The (100) surface of W2RuPt in I4/mmm (7.8 Å film) was studied in PET-OMat-S (machine-learned potential), where its specific surface energy equals 3.11 J m⁻². Within r2SCAN, InO7ScSi2 in Imma, No. 74 is found to have an effective mass of electrons of 0.49 mₑ. The (010) facet of intermetallic Ca3Zn4 in Immm, No. 71 (t_film = 8.8 Å) was studied in PBEsol, where its work function φ equals 3.15 eV. Within r2SCAN, carbon replacing oxygen (C(O)) (site 2 of 2) in Nb4O5 (niobium oxide) in P42/nmc, No. 137 (1-in-20 replacement) is found to have a D(E) averaged from about 0.4 eV below to about 0.4 eV above EF of 0.361 states/eV per atom. The (001) surface of WPt2 in Cmcm (11.3 Å film) was studied in PBEsol, where its D(E) averaged from about 0.2 eV below to about 0.2 eV above EF equals 0.525 states/eV per atom. Zr2TiSi2 in P4/mbm was studied in HSE06, where its D(E) averaged from about 0.2 eV below to about 0.2 eV above EF equals 0.646 states/eV per atom. A neutral vacancy on the oxygen sublattice (V(O)) (next to 1 Ta) in Ba2TaO4 (barium tantalum oxide) in I4/mmm, No. 139 (35-atom simulation cell) was studied in PBEsol, where its D(E) averaged from about 0.4 eV below to about 0.4 eV above EF equals 0.350 states/eV per atom. Silicon replacing carbon (Si(C)) in COTi2 in I41/amd, No. 141 (1-in-8 replacement) was studied in r2SCAN, where its lattice parameter a equals 4.326 Å, its length of lattice vector c equals 8.893 Å, its ⟨dNN⟩ (dopant site, 6-fold coordination) equals 2.320 Å and its lattice volume change on a per-atom basis equals 4.416 %. SrAs2S6 in P-31m was studied in HSE06, where its mass per unit volume equals 3.394 g cm⁻³, its average nearest-neighbor distance equals 2.413 Å, its lattice parameter a equals 6.058 Å, its length of lattice vector c equals 6.616 Å and its As–neighbour distance averaged over the 6 closest atoms equals 2.338 Å. Within AM05, Au substituting for Cu (next to 3 In and 6 Y) in YCuIn in P31m (1 in 9) (remark: doubtful: it includes the strain energy of another functional's geometry) is found to have an energy of substitution of -1.14 eV. Y2MnFe3Ge4 (yttrium manganese iron germanide) in C222, No. 21 was studied in PBEsol, where its total magnetic moment per atom equals 0.50 Bohr magnetons per atom. BaRu2O6 (barium ruthenium oxide) in Pbam, No. 55 was studied in PBEsol, where its compression modulus equals 145 GPa. Sodium replacing strontium (Na(Sr)) in intermetallic SrPt4Ga2Al in R-3m, No. 166 (1-in-4 replacement) was studied in PET-OMAD-S (machine-learned potential), where its energy of substitution equals 1.74 eV. Within PBEsol, the (11-20) surface of Nb4ZnSnC2 in P-6m2 (6.3 Å film) is found to have a D(E) averaged from about 0.2 eV below to about 0.2 eV above EF of 0.750 states/eV per atom. Within HSE06, the (0001) surface of 9R Li in R-3m (14.9 Å film) (remark: doubtful: it includes the strain energy of another functional's geometry) is found to have a specific surface energy of 0.49 J m⁻². A neutral vacancy on the gallium sublattice (V(Ga)) (site 3 of 4) in ordered GaSe0.75S0.25 in Pmc21, No. 26 (32-site supercell, all Δμ = 0 relative to the elemental phases) was studied in LDA (remark: doubtful: it includes the strain energy of another functional's geometry), where its defect formation enthalpy ΔHf equals 2.53 eV. Within SevenNet-0 (machine-learned potential), Ta4VB6 (tantalum vanadium boride) in P2/m, No. 10 is found to have a volume of 10.4 Å³/atom. Within HSE06, the (100) surface of BeCd4Te5 in Imm2 (8.9 Å film) is found to have a theoretical minimum vertical band gap of 2.410 eV. Within r2SCAN, a neutral vacancy on the niobium sublattice (V(Nb)) (next to 3 Al, 12 Fe and 1 Ta) in intermetallic TaNb2Fe8Al in P3m1, No. 156 (36-atom simulation cell) is found to have a mean radial displacement of the defect's first coordination shell (positive outward) of -0.019 Å and a maximum displacement of a host atom from its unrelaxed position of 0.150 Å. Within N12, the (100) facet of Y2RhAl4Ge2 (yttrium rhodium aluminum germanide) in I4/mmm, No. 139 (t_film = 6.2 Å) is found to have a D(E) averaged from about 0.2 eV below to about 0.2 eV above EF of 0.494 states/eV per atom. The (110) facet of intermetallic Sr4ZnIn in P4/mmm, No. 123 (t_film = 11.2 Å) was studied in r2SCAN+SOC (remark: doubtful: it includes the strain energy of another functional's geometry), where its specific surface energy equals 0.47 J m⁻². The (110) surface of Ca2Hf3O8 in C2/m (10.9 Å film) was studied in N12 (remark: doubtful: it includes the strain energy of another functional's geometry), where its specific surface energy equals 1.07 J m⁻². A neutral Si vacancy in Nb2VSi2 in P4/mbm (30-atom cell) was studied in HSE12s, where its D(E) averaged from about 0.4 eV below to about 0.4 eV above EF equals 0.423 states/eV per atom. Within r2SCAN, a free-standing 2D crystal of I2Se2Zr is found to have an ionization potential of 6.09 eV. Within r2SCAN+D3(BJ), a free-standing 2D crystal of MnV2S6 (manganese vanadium sulfide) in C2/m, No. 12 (layer count 1) is found to have a total magnetic moment per atom of 0.54 Bohr magnetons per atom. The (100) facet of CaGePt2Si in P4/nmm, No. 129 (t_film = 8.5 Å) was studied in r2SCAN, where its D(E) averaged from about 0.2 eV below to about 0.2 eV above EF equals 0.528 states/eV per atom. Within HSE06, Y4Ag4SeS3Te4 in Cm is found to have a theoretical bandgap of 2.28 eV. The (100) facet of Ti3GaC (titanium gallium carbide) in P4/mbm, No. 127 (t_film = 5.8 Å) was studied in HISS, where its theoretical bandgap equals 0.00 eV. A neutral vacancy on the rhodium sublattice (V(Rh)) (site 1 of 2) in intermetallic Rh4PtAl5 in P4/mmm, No. 123 (40-site supercell, all Δμ = 0 relative to the elemental phases) was studied in LAK (remark: doubtful: it includes the strain energy of another functional's geometry), where its defect formation enthalpy ΔHf equals 2.13 eV. Within PBEsol, aluminum replacing nickel (Al(Ni)) in A15 NiV3 (1-in-8 replacement) is found to have a D(E) averaged from about 0.4 eV below to about 0.4 eV above EF of 1.261 states/eV per atom. Within SevenNet-l3i5 (machine-learned potential), the (101) facet of Hf2MnB2 (hafnium manganese boride) in P4/mbm, No. 127 (t_film = 4.4 Å) is found to have a specific surface energy of 2.68 J m⁻². Within PET-OMat-S (machine-learned potential), intermetallic Sr2MgIn2 in P4/mbm, No. 127 is found to have a C44 of 19.13 GPa, a Poisson's ratio from the Hill-averaged bulk and shear moduli of 0.320, a longitudinal wave speed cL in a polycrystal of 3.102 km/s, a vt (polycrystal) of 1.595 km/s and a θD^el of 164.3 K.